## zinc-blende boron monophosphide (space group #216), interstitial Cl atom, in the q = +1 charge state
DFT (r2SCAN) results
shortest Cl–B interatomic distance: 1.75 Å
spring constant for stretching between chlorine and the closest boron atom: 17.1 eV/Å²
shortest Cl–P interatomic distance: 1.93 Å
spring constant for stretching between chlorine and the closest phosphorus atom: 21.1 eV/Å²
d(Cl–B) for the 2nd closest B atom: 2.37 Å
Cl–B stretching force constant for the 2nd nearest B atom: 4.6 eV/Å²